First-principles data

Q: What does r²SCAN on r²SCAN+rVV10 geometries give for a surface Ga atom (bonded to 3 O, and to F of the adsorbate; 0.1 Å below the adsorbate-free surface's top heavy atom) beside reacted SiF4 (split into F3Si (on Ga and O) and F (on Ga)) on bare β-Ga2O3(010) (coverage 0.73 per nm²) (remark: the surface is metastable, as it has a lower form; other products may be lower)?
A: The Bader atomic charge q(Ga) in the electronic ground state is 1.91 e and the Bader charge on Ga in the core-hole state, including the charge of the hole is 2.31 e.